Calculated properties

intermetallic Zr₄PdGa in I422, tetragonal, (001) slab
functional: r2SCAN
surface energy: 1.8 J/m2

intermetallic ThIr₃ in Pm3̄m, cubic, (210) slab
functional: r2SCAN
surface energy: 1.8 J/m2

KCs₂SbBr₆ in Fm3̄m, cubic, (100) slab
functional: r²SCAN+rVV10
surface energy: 0.2 J/m2

C14 Mn₂Nb, (0001) slab
functional: r2SCAN
surface energy: 2.6 J/m2

Nb4GaC3 in P63/mmc, (10-12) surface
functional: r2SCAN
surface energy: 2.4 J/m2

Ta2Si in I4/mcm, (101) surface
functional: r2SCAN
surface energy: 2.8 J/m2

orthorhombic gadolinium pyrosilicate in Pnma, orthorhombic, (100) slab
functional: r2SCAN
surface energy: 1.0 J/m2

bismuth osmium oxide Bi₂Os₂O₇ in Fd3̄m, cubic, (100) slab
functional: r2SCAN
surface energy: 0.9 J/m2

AgZn2InS4 in I-4, (102) surface
functional: r2SCAN
surface energy: 0.5 J/m2

sodium calcium aluminum antimonide Na₃Ca₃AlSb₄ in P6₃mc, hexagonal, (101̄0) slab
functional: r²SCAN+rVV10
surface energy: 0.5 J/m2

Ca2Pd7ZnP3 in I-4m2, (001) surface
functional: r2SCAN
surface energy: 1.2 J/m2

platinum telluride PtTe₅ in P2/m, monoclinic, (100) slab
functional: r²SCAN+rVV10
surface energy: 0.4 J/m2

CdBr2 in P63mc, (10-13) surface
functional: r²SCAN+rVV10
surface energy: 0.3 J/m2

titanium molybdenum carbide Ti₂Mo₂C₃ in C2/m, monoclinic, (201) slab
functional: r2SCAN
surface energy: 2.5 J/m2

titanium silicide Ti₂Si in I4/mcm, tetragonal, (332) slab
functional: LDA
surface energy: 2.6 J/m2

Sb₄SiSe₇ in P3̄m1, trigonal, (101̄4) slab
functional: r²SCAN+rVV10
surface energy: 0.3 J/m2

Hf₅O₂N₅ in C2/m, monoclinic, (203̄) slab
functional: r2SCAN
surface energy: 1.7 J/m2

palladium bismuth telluride Pd₂BiTe in P6̄m2, hexagonal, (101̄0) slab
functional: r²SCAN+rVV10
surface energy: 0.8 J/m2

Mg₂FeAlTi₂P₆O₂₄ in R3, rhombohedral, (101̄4) slab
functional: r²SCAN+U
surface energy: 0.7 J/m2

AlSbO4 in I41md, (310) surface
functional: r2SCAN
remark: may be polar
surface energy: 1.7 J/m2

intermetallic SrIn₃ in P6₃/mmc, hexagonal, (101̄1) slab
functional: r²SCAN+rVV10
surface energy: 0.7 J/m2

bismuth scandium sulfide BiScS₃ in R3c, rhombohedral, (112̄0) slab
functional: r²SCAN+rVV10
surface energy: 0.8 J/m2

intermetallic Zr₁₃Zn₂ in P1̄, triclinic, (100) slab
functional: r2SCAN
surface energy: 1.8 J/m2

Cd2Ge2SbAs3 in C2, (20-1) surface
functional: r²SCAN+rVV10
surface energy: 0.8 J/m2